Calculated properties

## WSn3S6Te2 (space group P3m1), using the WMo3S6Te2 cell parameters
r²SCAN results
remark: doubtful
density of states within about 0.4 eV of the Fermi energy: 0.274 states/eV per atom

## GaB2N2As (space group P3m1), using the GaB2N2P cell parameters
rVV10 results
density of states within about 0.4 eV of the Fermi energy: 0.147 states/eV per atom